Simulation summary

ωB97M-V/SMD//B3LYP-D4 with no outer waters predicts that aqueous [Sn(H3SiO4)(OH)(H2O)2] (seesaw, singlet, ligand bound by 1 O, protonated at O ×3; ligand, in any protonation state: silicate) has a Sn–O(ligand) Wiberg bond index of 0.54, a WBI(Sn–OH) of 0.57, a smallest Sn–O(water) Wiberg bond index (WBI) of 0.20 and a max Wiberg BO for Sn–aqua bonds of 0.21.